DFT results

crystal  space group  case  theory  remark  result
ordered Hf0.5Zr0.5S2  P1  -  rev-vdW-DF2  doubtful: it relaxed to a cell whose proportions differ from the given one's by over 8%  average volume per atom 22.2 Å3/atom
Sn3As2  Pn-3m  cell parameters taken from Zn3As2  PBEsol  -  average nearest-neighbor distance ⟨d_NN⟩ 2.528 Å; average nearest-neighbor distance at the 4-coordinate Sn site 2.528 Å